Calculated properties

| crystal | symmetry | method | result |
|---|---|---|---|
| Na3AgF7 | Cm | DFT (r2SCAN) | formation energy relative to the convex hull 36 meV atom⁻¹; E_coh 3.19 eV per atom; density 3.42 g/cc |
| orthorhombic TiY2BaN4 | #63 | hybrid DFT (HSE06) | theoretical energy band gap 2.18 eV |